First-principles data

With r2SCAN0, we obtain for Sn8TiHf7F48 in Fm-3m, cubic a magnetic moment per atom of 0.0 μ_B/atom.
With r2SCAN meta-GGA, we obtain for Ni7InS16 in R-3 a volume of 16 Å^3/atom.